DFT results

According to DFT-HSE06, the nitrogen self-interstitial paired with iron at the gallium position in α-gallium nitride (charge -1, spin 3/2, about Cs symmetry, nucleus: Ga with 4 N at 1.89 to 1.96 Å, 3.19 Å from the atom with the most spin, mean of 2 alike) has an e²qQ/h for ⁶⁹Ga of -14.6 MHz, a quadrupolar asymmetry parameter ηQ of 0.10, an integrated spin magnetization in the atom's Voronoi volume of 0.005 electrons, a s-orbital spin population in the atom's PAW sphere of 0.001 electrons, a p-projected spin magnetization within the atom's PAW sphere of 0.001 electrons and a d-projected spin magnetization within the atom's PAW sphere of 0.002 electrons.